Q: What does WC give for AsBiGa₃P (Imm2)?
A: The computed band gap is 0.00 eV.

Task: estimate the vdW-DF2 result for Rb₂YScS₄ (rubidium yttrium scandium sulfide) (P2/m).
Answer: polycrystalline transverse sound velocity 2.918 km s⁻¹ and elastic-constant Debye temperature T_D 319.9 K

Task: estimate the SCAN+rVV10 result for RbNa₄AuP₂ (rubidium sodium gold phosphide) (R3̄m).
Answer: E_f -0.55 eV atom⁻¹

Q: What does mBEEF give for AuSnSb₂ (gold tin antimonide) (Cmmm)?
A: The electronic DOS in a window of about ±0.2 eV centered on the Fermi energy is 0.445 states/eV per atom and the average band velocity magnitude at E_F is 9.740 10⁵ m/s.